{"compound": "CsAg₃Se₂ (cesium silver selenide)", "space_group": "C2/m, No. 12", "system": "(100) slab, 7.6 Å film", "method": "sX-LDA", "E_vac − E_VBM [eV]": 4.26}
{"compound": "KAuCl2", "space_group": "P63/mmc", "system": "(11-20) surface, 7.4 Å film", "method": "HSE", "E_vac − E_VBM [eV]": 6.64}
{"compound": "K₃F₂Br(100)", "space_group": "Immm, No. 71", "system": "10.7 Å film", "method": "HSEsol", "E_vac − E_VBM [eV]": 5.64}
{"compound": "germanium monophosphide (GeP)", "space_group": "R-3m, No. 166", "system": "sheet, 4 layers", "method": "HISS", "E_vac − E_VBM [eV]": 5.43}
{"compound": "Sr₄Bi₂O (strontium bismuth oxide)", "space_group": "I4mm, No. 107", "system": "(100) slab, 9.9 Å film", "method": "DFT-LDA", "E_vac − E_VBM [eV]": 2.37}
{"compound": "barium magnesium tetrafluoride (BaMgF₄)", "space_group": "Cmc2₁, No. 36", "system": "(010) slab, 14.6 Å film", "method": "GGA-PBEsol", "E_vac − E_VBM [eV]": 8.03}
{"compound": "CsKS (cesium potassium sulfide)", "space_group": "P4/nmm, No. 129", "system": "(100) slab, 10.1 Å film", "method": "r²SCAN", "E_vac − E_VBM [eV]": 2.99}
{"compound": "MgSe2", "space_group": "C2/m", "system": "(010) surface, 8.9 Å film", "method": "HSE", "E_vac − E_VBM [eV]": 5.41}
{"compound": "Ge8S3Se3Te2", "space_group": "Cm", "system": "sheet, 1 layer", "method": "rVV10", "remark": "doubtful", "E_vac − E_VBM [eV]": 4.72}
{"compound": "B-ditantalum pentoxide(001)", "system": "8.1 Å film", "method": "r²SCAN", "E_vac − E_VBM [eV]": 8.67}
{"compound": "potassium nitrite (KNO₂)", "space_group": "P2₁/c, No. 14", "system": "(001) slab, 13.4 Å film", "method": "DFT-LDA", "E_vac − E_VBM [eV]": 5.09}
{"compound": "Cd₂HgO₃ (cadmium mercury oxide)", "space_group": "Imm2, No. 44", "system": "(010) slab, 21.7 Å film", "method": "HSE", "E_vac − E_VBM [eV]": 6.33}
{"compound": "Sc₂CrF₈ (scandium chromium fluoride)", "space_group": "C2/m, No. 12", "system": "(110) slab, 15.3 Å film", "method": "r²SCAN", "E_vac − E_VBM [eV]": 5.59}
{"compound": "TeAsCl", "space_group": "P6₃mc, No. 186", "system": "sheet, 2 layers", "method": "r2SCAN+rVV10", "remark": "doubtful", "E_vac − E_VBM [eV]": 7.25}
{"compound": "Li₂BaSrBi₂ intermetallic", "space_group": "P-3m1, No. 164", "system": "(11-20) slab, 4.9 Å film", "method": "HSE", "E_vac − E_VBM [eV]": 3.40}
{"compound": "GaBNP", "system": "sheet", "method": "SCAN+rVV10", "E_vac − E_VBM [eV]": 5.61}
{"compound": "Al₅P₂Sb₃(100)", "space_group": "Imm2, No. 44", "system": "6.2 Å film", "method": "r²SCAN", "E_vac − E_VBM [eV]": 5.26}
{"compound": "InHBr(001)", "space_group": "C2/m, No. 12", "system": "17.9 Å film", "method": "r²SCAN", "E_vac − E_VBM [eV]": 5.55}
{"compound": "HfWO₄ (hafnium tungsten oxide)", "space_group": "I4₁md, No. 109", "system": "(110) slab, 9.6 Å film", "method": "r2SCAN+rVV10", "E_vac − E_VBM [eV]": 4.38}
{"compound": "H₄NI phase III", "system": "sheet, 1 layer", "method": "rVV10", "E_vac − E_VBM [eV]": 6.67}
{"compound": "LiAlSi2O6", "space_group": "C2/c", "system": "(001) surface, 9.8 Å film", "method": "r2SCAN+D3(BJ)", "E_vac − E_VBM [eV]": 6.56}
{"compound": "Pt3TiTeSe7", "space_group": "Cm", "system": "sheet, 1 layer", "method": "HSEsol", "remark": "doubtful", "E_vac − E_VBM [eV]": 5.88}
{"compound": "HfNAt", "space_group": "Pmmn, No. 59", "system": "sheet, 2 layers", "method": "r2SCAN+D3(BJ)", "E_vac − E_VBM [eV]": 5.26}
{"compound": "chalcopyrite BeGeAs₂(110)", "system": "15.3 Å film", "method": "TASK", "E_vac − E_VBM [eV]": 5.20}